Calculated properties

Formula  Space group  Case  Method  Remark  Result
Ia-3 In$_2$O$_3$ containing 1.9×10²¹ Hf atoms/cm³ in place of 6.25% of the In atoms  -  periodic array of neutral dopants, site beside 6 O, at the undoped r2SCAN lattice, site symmetry 2, no spin-orbit coupling  LAK on r2SCAN geometries  not checked against measurements; another form is close in energy, and other methods may prefer it  zone-folding-corrected Fermi velocity ratio v$_F$(doped)/v$_F$(undoped band) 0.96; fraction of spectral weight remaining in the unfolded band at the Fermi surface (FS) 95 %; Hf character of the band at the Fermi surface 1.9 %; contribution of the replaced host atom to the band at the Fermi surface before doping 3.4 %
Pd$_2$Al$_3$  P$\bar{3}$m1  -  r2SCAN  not checked against measurements  Schottky defect formation energy per formula unit, non-interacting defects 8.07 eV; formation energy of a well-separated antisite pair 3.02 eV; Pd Frenkel defect formation energy per pair, non-interacting limit 1.67 eV; Al Frenkel defect formation energy per pair, non-interacting limit 2.60 eV
transition state of hydrogen in-diffusion at the (110) surface of niobium  -  1.6 H atoms/nm², between its most stable site up to 2.15 Å deep and that 2.15 to 4.3 Å deep  rev-vdW-DF2  -  H z-coordinate relative to the top atoms of the clean slab (positive towards vacuum) -2.22 angstrom; closest hydrogen–niobium contact distance 1.84 angstrom; Bader effective charge of H -0.60 e
the reaction CH2CHC(C)O* → CHCHC(C)O* + H* on Ru(10-15)  -  -  r2SCAN+rVV10//rev-vdW-DF2  not checked against measurements  reaction energy E$_{rxn}$, non-interacting separate adsorbates 0.00 eV
amorphous In-Ga-Zn-O (In:Ga:Zn = 1:3:2)  -  O atom (bonded to 1 In, 1 Ga and 1 Zn; 3.15 Å from the defect) at interstitial H (charge -1; as a hydroxyl; nearest metals Ga at 2.4 Å, In at 2.7 Å, In at 2.8 Å, Ga at 3.1 Å and Zn at 3.4 Å)  r2SCAN  such values missed their lab check; a learned potential made the glass; metals trap two of the electrons, and in HSE06 such forms are almost never as stable as charge +1  C_Q (e²qQ/h) of ¹⁷O 6.05 MHz; quadrupolar asymmetry 0.30
Al$_{0.67}$Sc$_{0.33}$N:Ga (16.7 cat%), layered hexagonal structure with the layers fixed flat  -  clamped to the wurtzite phase's (0001) plane at -1% biaxial strain, one quasi-random Al24Sc16Ga8N48 cell  PBEsol  not checked against measurements  a lattice parameter 3.241 angstrom; lattice constant c 4.608 angstrom
Si  Fd$\bar{3}$m  in tension along [110], other stresses relaxed  r2SCAN  -  transverse strain perpendicular to the loading direction and to [001] at 30% tensile strain -0.9 %; transverse strain perpendicular to the loading direction and to [001] at 31.2% tensile strain -0.9 %; transverse strain perpendicular to the loading direction and to [001] at 32.5% tensile strain -1.5 %
step in which adsorbed MoO$_2$Cl$_2$ and adsorbed Al react to give adsorbed MoO$_2$Cl and adsorbed AlCl on Mo(111)  -  -  harmonic transition-state theory on RPBE//rev-vdW-DF2  -  log10(k$_f$/s⁻¹) at 200 °C, per site at unit coverages 7.6; log10(k$_f$/s⁻¹) at 300 °C, per site at unit coverages 8.5; log10(k$_f$/s⁻¹) at 400 °C, per site at unit coverages 9.1; log10 of the reverse rate constant in s⁻¹ at 300 °C, per site at unit coverages 3.7
B in fcc Ir (at the Σ3 (112)[1$\bar{1}$0] STGB)  -  interstitial, 5.52 solute atoms per nm²  r2SCAN  -  nearest-neighbor B-Ir distance (shortest) 2.08 angstrom; Q$_{Bader}$ of solute B 0.37 e; increase in normal expansion over the pure, solute-free grain boundary 0.20 angstrom
beta-Si$_3$N$_4$  P6$_3$/m  boron incorporated on the silicon sublattice, charge -1, no free-carrier scattering, 1e20 defects/cm³, 300 K, relaxation-time approximation  PBEsol (partly with r2SCAN force constants) + T-matrix and Boltzmann transport  the same calculation in r2SCAN missed its lab check on dopants that give free carriers; the defect's scattering is probably a little low; this method makes the pure crystal's conductivity far too high  frequency at which the cumulative κ$_L$ reaches 50% of its total 4.3 THz; phonon mean free path at 50% cumulative thermal conductivity 240 nm
gas-phase reaction Se(nPr)2 → SeH(nPr) + propene  -  -  CCSD(T)//PBE0-D3(BJ)  not checked against measurements  enthalpy of activation at 298 K (one step) 275.6 kJ mol⁻¹
SiH(NMe2)3 adsorbed on hydroxylated bixbyite Y2O3(111), with 3.1 bridging OH per nm²  -  coverage 0.52 per nm², intact  rev-vdW-DF2//r2SCAN+rVV10  not checked against measurements  energy of adsorption, negative when adsorption is favorable -0.91 eV